crystal & space group & system & method & remark & result \\
\hline
Gd3Cu3Sb4 & I-43d & neutral Sb-on-Cu antisite, 40-atom cell, from the pure elements & PBEsol & doubtful & E$_{f}$ 2.8 eV \\
(010)-oriented ScTaCo$_{2}$Bi$_{2}$ surface & No. 31 & thickness t = 8.6 Å & HSE06 & - & calculated band gap 0.5 eV \\